rev-vdW-DF2 run on O2 adsorbed on Ru(0001) precovered with 2.9 CH2CHCH2 per nm², 1.02 nm² cell (remark: this method missed its lab check on clean surfaces; an adsorbed state may be short-lived) finished: E_ad (negative = bound) = -2.38 eV